Computed values

monoclinic zirconia in No. 14, Ge on the Zr site complexed with interstitial O, charge +1, spin 1/2, about C1 symmetry, nucleus: Zr with 8 O at 2.05 to 2.84 Å, 2.84 Å from the atom with the most spin | PBEsol on HSE06 geometries (remark: the isotropic part is numerically unsure by about 3 MHz; the isotropic part lacks core polarization) | ⁹¹Zr isotropic hyperfine coupling constant: 2.25 MHz